We ran DFT-PBEsol on the Ru-Ir-Sn compound RuIr3Sn4 [R3] and found that its density is 13.99 g/cm³, its mean distance to the nearest neighbour is 2.706 Å, its lattice constant a is 7.271 Å, its lattice constant c is 8.967 Å and its mean distance from the Ru site to its 7 nearest neighbours is 2.747 Å.